Calculated properties

We ran HSE06-D3(BJ) on the band of the symmetric N-H stretch of weakly hydrogen-bonded NH2 bonded to Si (2 modes per cell) at the reacting site after the step N-H* + HfCl4 → N-HfCl3* + HCl on α-cristobalite SiO2(101) with 4.9 NH2 per nm² (1.6 nm² cell) (remark: one of several forms of this termination; the product may have lower forms) and found that its average length of the stretching bonds is 1.012 Å.
When SiH₂Cl₂* dissociating to SiHCl₂* and H* on δ-Ni₂Si(100) (b < a < c), Ni-terminated and precovered with 22.9 Ni/nm² (1.05 nm² cell) is calculated with harmonic transition-state theory on rev-vdW-DF2 (remark: this method missed its lab check on clean surfaces' barriers; the saddle is mainly another motion than the bond's breaking), the common logarithm of the rate constant of the back reaction in s⁻¹ per site, at 300 °C and unit coverages is -5.4 and the log10 of the reactive sticking coefficient at 300 °C is 0.0.
When the reaction N2H4 → NHNH2* + H* (dissociative adsorption) on clean Pt(111) (1.07 nm² cell) is calculated with r2SCAN+rVV10 (remark: its electronic state is in doubt), the ZPE correction to the activation barrier, relative to the adsorbed state is -0.19 eV, the zero-point vibrational energy (ZPVE) correction to the TS energy, relative to the separated reactants is -0.09 eV, the ZPE(adsorbed state before reaction) − ZPE(separated reactants) is 0.09 eV and the zero-point energy correction to the reaction energy from the separated reactants to the product is -0.04 eV.
When an O atom (bonded to 1 Ga and 2 Zn; 3.36 Å from the defect) at an O vacancy with one H 2.4 Å away (charge -1; as H on metal; the missing O was bonded to 4 Zn; the metals nearest to the vacant site are Zn at 1.6 Å, Zn at 1.6 Å, Zn at 1.8 Å, Zn at 2.3 Å and Zn at 3.2 Å) in amorphous Ga-Zn oxide (Ga:Zn = 1:5) is calculated with r²SCAN (remark: not checked against measurements; a learned potential made the glass; the structure isn't a minimum in HSE06; it may ionize in a larger cell; metals trap two of the electrons, and in HSE06 such forms are almost never as stable as charge +1; without the cell's charged background, about 0.2 eV higher per unit of positive charge; with the core hole its sign may differ), the initial-state oxygen 1s core-electron binding energy minus its mean value in the film without defects is -0.35 eV and the ΔEB(O 1s, initial state) with respect to the same site in the defect-free cell is 0.01 eV.
We ran r2SCAN with semicore states on an O atom (bonded to 3 In and 1 Zn at 2.11 to 2.39 Å) in amorphous indium-zinc oxide (2:1 In:Zn) (defect-free, quenched sample 7) (remark: such values missed their lab check; a learned potential made the glass) and found that its C_Q(¹⁷O) is 2.92 MHz.
We ran r²SCAN on O diffusing interstitially in hexagonal niobium disilicide [P6₂22] (at the highest saddle for diffusion within the (001) plane, O next to 2 Si and 2 Nb) and found that its vibrational quantum of O for the lower of two modes orthogonal to the reaction coordinate (rigid host) is 60 meV and its higher vibrational energy ħω of O perpendicular to the migration path (host atoms fixed) is 72 meV.
We ran RPBE//rev-vdW-DF2 on the elementary step (CH₃)₂NNH₂* → CH₃N(CH₂)NH₂* + H* on Cl-covered Ru(0001) with 5.9 preadsorbed Cl atoms per nm² (1.02 nm² cell) and found that its forward activation barrier from the adsorbed reactant is 0.97 eV and its ΔΔE_TS (covered − clean, each vs. gas phase) is 0.51 eV.
When Hf/Mg(0001) (single adatom) is calculated with r2SCAN+rVV10 (remark: the adatom is partly embedded, or the surface buckles under it), the adatom–Mg bond length (shortest) at the most stable site is 2.66 Å, the height h at the preferred adsorption site, above the top atom of the clean surface is 1.75 Å and the abs(ms) of the adatom from Hirshfeld partitioning, lowest-energy adsorption site is 1.69 μB.
We ran LAK on r2SCAN geometries on a Zn atom (neighbours O at 1.96, 2.00, 2.01 and 2.02 Å; nearest metal Zn at 2.87 Å; 3.45 Å from the defect) at an O vacancy holding one H (charge 0; as H on metal; the missing O was bonded to 2 In and 1 Zn; nearest metals In at 2.1 Å, Zn at 2.5 Å, In at 2.5 Å, Zn at 2.6 Å and Zn at 3.7 Å) in low-density a-InGaZnO₄ model with ρ = 4.75 g·cm⁻³ (remark: a learned potential made the glass; this form is never the stable one in HSE06) and found that its s-channel spin population in the atom's projector augmented-wave sphere is 0.002 electrons, its p-orbital spin population in the atom's PAW sphere is 0.002 electrons and its atomic d spin population ρd within the PAW radius is 0.001 electrons.
We ran DD-r2SCAN on Ir_Al in wurtzite aluminium nitride [P6₃mc] (net spin 1 μB at charge -3 and 0 μB at charge -4) (remark: an unsure charge correction) and found that its (3-/4-) transition level above the valence band is 6.16 eV and its (3-/4-) transition level below the conduction band is 0.48 eV.
When a C atom (bonded to H, C and N; 2.3 Å above the adsorbate-free surface's top heavy atom) of intact adsorbed imidazole on hydroxylated anatase TiO₂ (001) facet with 4.7 singly coordinated OH groups per nm² (coverage 0.78 per nm²) is calculated with HSE06 ΔSCF on r2SCAN+rVV10 geometries (remark: not checked against measurements; the real surface's full reconstruction is left out), the core-level C 1s binding-energy shift (relative to C bonded to H, C and N in gaseous imidazole, 1.37 and 1.37 Å from its heavy neighbours) is 0.31 eV.
We ran r²SCAN on an In atom (bonded to 5 O; 3.77 Å from the defect) at interstitial H (charge +1; as a hydroxyl; nearest metals In at 2.4 Å, In at 2.6 Å, Ga at 2.8 Å, In at 2.8 Å and In at 3.0 Å) in amorphous indium-gallium oxide (3:1 In:Ga) (remark: such values missed their lab check, which had only other elements; a learned potential made the glass; includes a lasting rearrangement of the glass) and found that its C_Q(¹¹⁵In) is 222 MHz and its EFG asymmetry parameter η is 0.43.
We ran DD-PBE0 on HSE06 geometries on Al on Si's site next to C on Si's site in 3C-SiC [F-43m] (3C polytype, charge 0, spin 1/2, about Cs symmetry, nucleus: C with 3 Si at 1.85 to 1.87 Å and 1 Al at 1.95 Å, 3.27 Å from the atom with the most spin, mean of 2 alike) and found that its carbon-13 contact hyperfine coupling is 6.31 MHz, its dipolar ¹³C hyperfine coupling constant T (A∥ = a_iso + 2T) is 5.95 MHz and its Voronoi atomic spin population ρ is 0.054 electrons.
We ran r2SCAN+rVV10 on the band of the umbrella of CH3 bonded to Si (3 modes per cell) at the reacting site after the step SiMe3(NMe2) → SiMe3* + NMe2* on bare GaAs(110) (1.4 nm² cell) (remark: not checked against measurements; the product may have lower forms) and found that its IIR per cell (E ⊥ surface) is 5.5 km/mol.
When an O atom (bonded to 3 In; 2.98 Å from the defect) at an O vacancy holding one H (charge +1; as H on metal; the missing O was bonded to 2 In and 2 Zn; nearest metals Zn at 1.9 Å, In at 2.3 Å, Zn at 2.6 Å, In at 2.7 Å and Zn at 3.1 Å) in amorphous indium-zinc oxide (1:2 In:Zn) is calculated with HSE06 on r2SCAN geometries (remark: such values missed their lab check; a learned potential made the glass), the C_Q(¹⁷O) is 4.89 MHz.
When t-phase HfO₂ (space group P42/nmc) with 6.25 cation% Sc and 3.12 cation% Mo (stress-free, one quasi-random Hf29Sc2MoO64 cell) is calculated with r²SCAN (remark: the same calculation in r2SCAN+rVV10 missed its lab check; the tetragonal cell has distorted in this method), the total energy difference with respect to the polar Pca2_1 polymorph is 59.0 meV per formula unit.